Computed values

crystal & space group & system & method & remark & E$_{form}$ [eV] \\
\hline
BaLiOH & No. 129 & $\mathrm{V_{O}}$ (q = 0), 32-atom host supercell, chemical potentials taken from the elemental phases & PBEsol & - & 6.4 \\
AlPtZr & No. 190 & $\mathrm{Zr_{Pt}}$ (q = 0) (next to 6 Al and 3 Zr), 36-atom host supercell, chemical potentials taken from the elemental phases & HSE06 & doubtful: it includes the strain energy of another functional's geometry & 4.4 \\
IrMoZrHf & No. 216 & $\mathrm{V_{Ir}}$ (q = 0), 32-atom host supercell, chemical potentials taken from the elemental phases & PBEsol & - & 4.0 \\
La2Rh4InSn3 & P-4m2 & neutral In-on-Sn antisite (4-fold site), 30-atom cell, from the pure elements & rev-vdW-DF2 & doubtful: it includes the strain energy of another functional's geometry & 0.1 \\
BaAu2Ga2 & I4/mmm & neutral H interstitial, 25-atom cell, from the pure elements & r2SCAN & - & -0.1 \\
Au$_{3}$K$_{2}$CsSb$_{2}$ & No. 166 & $\mathrm{Cs_{K}}$ (q = 0), 32-atom host supercell, chemical potentials taken from the elemental phases & LDA & doubtful: it includes the strain energy of another functional's geometry & -0.2 \\
Y2Co2Ga & P4/mbm & neutral Ga-on-Co antisite, 30-atom cell, from the pure elements & PBEsol & doubtful: it relaxed to a cell whose proportions differ from the given one's by over 8% & -0.5 \\
lead zirconium oxide & No. 14 & $\mathrm{V_{O}}$ (q = 0) (next to 3 Zr), 40-atom host supercell, chemical potentials taken from the elemental phases & r2SCAN & - & 6.5 \\